Calculations on Sr3Zn (P4/mmm) (+1% biaxial strain in the (001) plane) with r²SCAN yield a unit-cell edge length a of 4.042 Å, a c of 10.35 Å, a mass density of 3.223 g/cm3, a mean NN distance of 3.560 Å, a minimum first-shell coordination distance d_min of Zn of 3.400 Å and a distance from Zn to its farthest first-shell neighbor of 3.400 Å. Calculations on Mn5Zn (Cmmm) with PBEsol+DMFT yield a largest persistent d-electron local moment in the paramagnet of 2.631 Bohr magnetons and a maximum equal-time d-shell moment of 3.040 Bohr magnetons. With SCAN+rVV10, we obtain for cubic perovskite BaNbO3 (Pm-3m) (+0.5% biaxial strain in the (111) plane) a density of states within about 0.2 eV of the Fermi energy of 0.251 states/eV per atom, an energy difference ΔE with respect to the unstrained lattice of 0.593 meV per atom and an average in-plane stress (tensile positive) of 1.592 GPa. With optB88-vdW, we obtain for Ti5Al11 (P4mm) (+3.6% uniaxial strain along [110], other dimensions held) a calculated energy gap of 0.00 eV. Calculations on Sc5Ag4Si (P4/mmm) with OFR2 yield a V/N of 19.2 Å3/atom. With r²SCAN, we obtain for MgZnSc4Se8 (F-43m) (+1% biaxial strain in the (001) plane) an energy difference ΔE with respect to the unstrained lattice of 1.115 meV per atom and an average in-plane stress (tensile positive) of 0.774 GPa. Calculations on LiSbO2 (P4/nmm) with TPSS yield a strong optical absorption onset E_onset at 10 μm⁻¹ of 1.217 eV, an optical reflectance for 589 nm light of 20.41 %, a refractive index at 589 nm of 2.496, a k at 589 nm of 0.568, a refractive index at 193 nm of 1.684 and a k at 193 nm of 1.439. Calculations on HfZr2STe5 (Cm) (+0.5% biaxial strain in the (001) plane) with vdW-DF3-opt1 yield a density of states within about 0.2 eV of the Fermi energy of 0.237 states/eV per atom. Calculations on HgBrI (Cmc21) (at 2 GPa) with rev-vdW-DF2 yield a strong optical absorption onset E_onset at 10 μm⁻¹ of 2.182 eV, an optical reflectance for 589 nm light of 30.44 %, a refractive index at 589 nm of 3.423, a k at 589 nm of 0.347, a refractive index at 193 nm of 1.920 and a k at 193 nm of 1.868. With HSE06+BSE, we obtain for SrO2 (I4/mmm) (at 12 GPa) a binding energy of the lowest zero-momentum exciton of 1.218 eV and a BSE refractive index at 589 nm of 1.905. With PET-MAD-S 1.6 (machine-learned potential), we obtain for Ti3InO (Cmcm) (at 3 GPa) a V/N of 14.6 Å3/atom. With AM05, we obtain for Y3NiLiCuAl3 (P-62c) (+2.4% biaxial strain in the (0001) plane, other dimensions held) a density of states within about 0.4 eV of the Fermi energy of 0.808 states/eV per atom.